Calculated properties

crystal	symmetry	system	method	remark	substitutional energy [eV]
In6N2P3Sb	Pm	S substituting for P (site 2 of 3), 1 in 6	HSE	doubtful: it includes the strain energy of another functional's geometry	-0.65